Computed values

Crystal, Space group, Method, Result
K2SnGeCl6, R3, r2SCAN+rVV10, electron DOS effective mass 2.3 m₀; 300 K effective density of conduction-band states N_C 8.9e+19 cm^-3; spacing of the two lowest CBs 0.00 eV; hole mass 0.41 m₀; valence band DOS mass 0.40 m₀; valence-band effective DOS at 300 K 6.2e+18 cm^-3
RbCuSb2Se4·H2O, Pnma, r2SCAN shifted to the HSE06 gap, computed absorption onset relative to the band gap 0.42 eV; threshold energy for direct absorption of 10 per micrometer 2.10 eV; direct-transition absorption coefficient α(589 nm) 10 per μm; ideal solar cell efficiency for a 0.5 μm thick absorber with direct absorption only 22.1 %
Sr3Pt8In, R3m, DFT (r2SCAN), volume per atom 19 Å^3/atom
RbMnH4, C2/m, DFT (r2SCAN), computed VBM–CBM gap 0.0 eV
Pd6Ag5Ga, Immm, DFT (r2SCAN), Pd 4d partial density of states at the Fermi level per eV per Pd atom 0.18; Ag 4d partial density of states at the Fermi level per eV per Ag atom 0.051; Ga 4s partial density of states at the Fermi level per eV per Ga atom 0.074; Ga 4p partial density of states at the Fermi level per eV per Ga atom 0.30
Cu2Ge, I4/mmm, DFT (r2SCAN), 450 nm reflectance 58 %; 550 nm reflectance 61 %; 633 nm reflectance 63 %; 650 nm reflectance 64 %
MnRhPt2, P4/mmm, DFT (r2SCAN), DOS at E_F with SOC 0.77 per eV per atom; cohesive energy including spin-orbit coupling 5.13 eV atom⁻¹
Sr2YPd9, R-3m, DFT (r2SCAN), volume per atom 19 Å^3/atom
C13H22N2O, P-1, r2SCAN+rVV10, average partial charge on carbon by Bader partitioning 0.21 e; average partial charge on hydrogen by Bader partitioning 0.04 e; average partial charge on oxygen by Bader partitioning -1.27 e; average partial charge on nitrogen by Bader partitioning -1.19 e
Zr2PtGa3, Fmmm, DFT (r2SCAN), site-projected magnetic moment of Pt 0.04 Bohr magnetons
Y2PdAl8, P4/mmm, DFT (r2SCAN), nearest-neighbour bond length d(Pd–Al) 2.55 angstrom; nearest-neighbour Al–Al distance 2.76 angstrom; nearest-neighbour bond length d(Y–Al) 2.99 angstrom
NiCuZn2, Cmmm, DFT (r2SCAN), Ni 3d partial density of states at the Fermi level per eV per Ni atom 0.76; Cu 3d partial density of states at the Fermi level per eV per Cu atom 0.087; Zn 3d partial density of states at the Fermi level per eV per Zn atom 0.009
TiCoAl, Pnma, DFT (r2SCAN), electronic density of states at the Fermi level N(E_F) 0.53 per eV per atom
BiCuW2O8, P-1, DFT (r2SCAN), hydrostatic pressure coefficient of the energy gap -36.5 meV/GPa; computed volumetric deformation potential of the energy gap 2.92 eV; computed change in the smallest direct energy gap per unit volumetric strain 1.91 eV; bulk modulus 79.9 GPa
W2CoPt8, C2/m, DFT (r2SCAN), nearest-neighbour Pt–Pt distance 2.71 angstrom; nearest-neighbour bond length d(W–Pt) 2.72 angstrom; nearest-neighbour bond length d(Co–Pt) 2.75 angstrom
Rb3SeF7, P4/mbm, DFT (r2SCAN), average partial charge on rubidium by Bader partitioning 0.92 e; average partial charge on selenium by Bader partitioning 2.32 e; average partial charge on fluorine by Bader partitioning -0.72 e
antiperovskite Ni3ZnC, -, DFT (r2SCAN), formation energy from the elements 0.0 eV atom⁻¹
AcAgOSe, P4/nmm, hybrid DFT (HSE06), computed VBM–CBM gap 1.9 eV
CsBe2PH2, Cmcm, r2SCAN shifted to the HSE06 gap, refractive index along the a axis at 589 nm 2.10; refractive index at 589 nm for light polarized along b 2.21; RI at 589 nm (along c) 2.18
K3LiNiO4, C2/c, r2SCAN+U, site-projected magnetic moment of Ni 1.04 Bohr magnetons
SrTiO3, Imma, DFT (r2SCAN), energy separation between the two highest valence bands 0.00 eV
BaMnCm2S5, I4/mcm, DFT (r2SCAN), m_e* (∥ ab) 0.64 m₀; electron effective mass along c 1.8 m₀
YbTh(PO4)2, C2, DFT (r2SCAN), zz component of the Th electric-field-gradient tensor in its principal axis system -50.3 ×10²¹ V/m²; EFG asymmetry parameter η at the Th site 0.14; magnitude of the Th quadrupole coupling constant 3784 MHz; highest pure quadrupole resonance frequency of thorium 1131 MHz; zz component of the P electric-field-gradient tensor in its principal axis system 2.87 ×10²¹ V/m²; EFG asymmetry parameter η at the P site 0.96
Fe7Rh, Im-3m, DFT (r2SCAN), "relative change in magnetic moment per unit volumetric strain, (dM/M)/(dV/V) 0.41; bulk modulus 197 GPa"
Fe6NiPd5, Immm, DFT (r2SCAN), volume per atom 13 Å^3/atom
La2MgNi, P4/mmm, DFT (r2SCAN), position of the reflectivity dip 390 nm; reflectivity at the dip 49 %
K3PbPu3Se8, R-3m, r2SCAN+rVV10, plasma frequency ω_p 0.34 eV; Fermi velocity v_F (rms) 0.44 ×10⁵ m/s; ρ·λ 241 ×10⁻¹⁶ Ω m²; lowest free-carrier plasma energy 0.03 eV; max. plasma freq. 0.41 eV; ρλ product along the best axis 162 ×10⁻¹⁶ Ω m²
Li3Y2BiSe6, C2/m, DFT (r2SCAN), energy separation between the two highest valence bands 0.04 eV
Y2MgCu4Ga3, P-4m2, DFT (r2SCAN), worst-axis resistivity scaling figure of merit ρ_0 × λ 18.3 ×10⁻¹⁶ Ω m²
YMgZn2Ga2, P-3m1, DFT (r2SCAN), mean interband ε″ (800–2500 nm) 19
matlockite-type EuOCl, -, DFT (r2SCAN), spin polarization of the current 100 %
Th2CoNi, P2_1/m, DFT (r2SCAN), real part of the dielectric function at 633 nm -2.6; ε_2 at 633 nm 29